Simulation summary

We ran HSE06 on r²SCAN geometries on an O atom (bonded to 2 In and 1 Ga; 3.78 Å from the defect) at an O vacancy (charge 0; the missing O was bonded to 3 In; nearest metals In at 1.7 Å, In at 2.0 Å, In at 2.2 Å, In at 3.2 Å and In at 3.3 Å) in amorphous indium-gallium oxide (2:1 In:Ga) (remark: such values missed their lab check; a learned potential made the glass) and found that its C_Q (e²qQ/h) of ¹⁷O is 5.28 MHz.